- tetragonal FeMo₂O₆ (P4₂/mnm): r2SCAN mass per unit volume 5.93 g/cm^3, signed distance to the hull of all other phases (positive above) 28 meV/atom, cohesive energy of the solid 5.63 eV per atom, Fermi-level density of states 0.21 per eV per atom
- rhombohedral Ti₂Ta₃Al₂C₃ (R3̄m): r2SCAN rigidity modulus 132 GPa, Young's modulus 322 GPa
- CeOs2Si2 (I4/mmm), no spin: r2SCAN ΔH_f -0.8 eV per atom
- monoclinic MgIn₂SiP₄ (Pc): HSE06 computed minimum vertical gap between the valence and conduction bands 2.02 eV
- trigonal La₆Sn₃I₂Cl₄ (P3̄m1): r2SCAN+rVV10 mass per unit volume 5.19 g/cm^3, signed distance to the hull of all other phases (positive above) 17 meV/atom, cohesive energy of the solid 4.71 eV per atom
- hexagonal Sc₂TiO₂S₂ (P6₃/mmc), start: HSE06: GW (G₀W₀@HSE06) computed energy band gap 1.0 eV
- KAlTe2 (I4/mcm): PBE V/N 34 A^3/atom
- cubic elpasolite Cs₂KYF₆: HSE06 computed energy band gap 8.6 eV
- MoSi2-type Hf₂Cu: PBE bulk modulus B 120 GPa
- orthorhombic ordered In₀.₅Al₀.₅F₃ (Imma), ion: F, by: interstitial, directions: 1: a learned potential (on structures that it relaxed and DFT didn't) F interstitial migration barrier (MLIP) 1.04 eV
- cubic Sr₃CTe (Pm3̄m): r2SCAN+rVV10 magnetic moment per atom 0.0 μ_B/atom
- RbLiHfF6 (F-43m): PBE ΔH_f -3.4 eV per atom